Simulation summary

At the PET-MAD-S 1.6+D3(BJ) (machine-learned potential) level, Ga5Al2Sb7 (I-4m2) (remark: without LO-TO splitting) shows a highest Γ-point phonon frequency of 339 cm⁻¹.

At the DFT (PBEsol) level, Cu2CaGeTe4 (Ama2) shows an E_form of -0.3 eV/atom.

According to rMS-RPBEl, a 2D sheet of ordered SnSe0.5Te0.5 (remark: doubtful) has an effective mass of electrons of 0.09 m0.

At the MACE-MPA-0 (machine-learned potential) level, NiCu4Al2 (I4mm) shows a volume of 13 Å3/atom.

According to DFT (r2SCAN), InGa2BAs4 (P-4m2) has a density ρ of 5.421 g/cm^3, an average nearest-neighbor distance ⟨d_NN⟩ of 2.372 angstrom, an a of 3.894 angstrom, a unit-cell parameter c of 11.41 angstrom and an average distance from the As site to its 4 nearest neighbors of 2.419 angstrom.

At the DFT (PBEsol) level, CrVO4-type GaPO4 (Cmcm) shows a Voigt–Reuss–Hill shear modulus of 75.67 GPa, a VRH Young's modulus of 185.8 GPa, a ν_VRH of 0.228, a longitudinal sound speed in the polycrystalline material of 6.992 km s⁻¹ and an isotropic aggregate V_S of 4.151 km s⁻¹.

According to r2SCAN+rVV10, C8H18N2Se4 (C2/m) has an effective mass of electrons of 1.44 m0.

At the DFT (r2SCAN) level, HfAg (P4/nmm) (+0.75% shear strain between [100] and [001]) shows an average nearest-neighbor distance ⟨d_NN⟩ of 2.869 angstrom, a shortest bond length from Ag to its first coordination sphere of 2.845 angstrom and a maximum first-shell Ag–neighbour separation r_max of 3.465 angstrom.

According to DFT (PBEsol), CoCu3Al4 (P4/mmm) has a density of states within about 0.2 eV of the Fermi energy of 0.330 states/eV per atom, a DOS spin polarization near E_F of -9.46 % and a largest local spin magnetic moment μ_spin of 0.316 μ_B.

According to DFT (r2SCAN), Ta5Nb (P-3m1) (under uniaxial strain of +1.5% in the [0001] direction, other dimensions fixed) has a density of states within about 0.2 eV of the Fermi energy of 1.271 states/eV per atom, a strain energy E_s of 3.732 meV/atom and an axial stress under uniaxial loading (tensile positive) of 4.341 GPa.

At the DFT (r2SCAN) level, Pb4GaTaO8 (Cmmm) (at 2 GPa) shows an effective mass of electrons of 0.36 m0.

According to hybrid DFT (HSE06), InCuFe2S4 (I-42m) has a total magnetic moment per atom of 0.0 Bohr magnetons per atom.

According to hybrid DFT (HSE06), CaPbTl2Se2I2 (R3m) (in the unit cell of CaPbTl2Se2Br2) has a calculated electronic band gap of 1.4 eV.

According to HSE06+D3, NOClF4 (I4cm) (under 0.5 GPa) has a calculated electronic band gap of 3.7 eV.

According to hybrid DFT (HSE06), Mg2TaN3 (C2/c) has an effective mass of electrons of 0.57 m0.

At the DFT (PBEsol) level, ordered PbZr0.5Ti0.5O3 (P4mm) (remark: without LO-TO splitting) shows a highest Γ-point phonon frequency of 783 cm⁻¹.

At the DFT (PBEsol) level, PtSi (Pnma) (in the unit cell of PuSi) shows a calculated electronic band gap of 0.0 eV. In the lab, unstrained PtSi (phase not stated) shows a band gap of 0 eV (metallic, no gap).

According to vdW-DF-cx+SOC, USb2 (P4/nmm) (remark: doubtful: the run may have ended in a false, metastable or unconverged electronic or spin state) has a largest local spin magnetic moment μ_spin of 1.308 μ_B and a maximum magnitude of the site-projected orbital moment of 2.202 μ_B. In the lab, it shows an ordered moment of 1.9 μB (ZrSiS type, for U).

According to rMS-RPBEl, RuZr2N (Immm) has a density of states within about 0.2 eV of the Fermi energy of 0.927 states/eV per atom and a mean carrier speed at the Fermi energy of 2.625 10⁵ m/s.

According to DFT (r2SCAN), Ti3C (Pnma) has a Debye temperature from elastic constants of 640.7 K.

According to vdW-DF3-opt1, LaCuAuSn2 (I-4m2) (on the lattice of LaCuAuGe2) has a density of states within about 0.2 eV of the Fermi energy of 0.263 states/eV per atom.

At the WC level, SrNiMnGe2 (I-4m2) (-1.5% (110) biaxial strain) shows a calculated electronic band gap of 0.0 eV.

At the HSE03 level, Y4CNS2 (P2/m) (-0.8% biaxial strain in the (001) plane) shows a density of states within about 0.2 eV of the Fermi energy of 0.201 states/eV per atom, a strain energy E_s of 1.898 meV/atom and an avg. in-plane stress (+ = tension) of -2.074 GPa.

At the DFT (r2SCAN) level, ordered Hg0.2Mg0.8Se0.4Te0.6 (R3m) (ε_[11-20] = -0.8%, uniaxial) shows a calculated electronic band gap of 1.2 eV.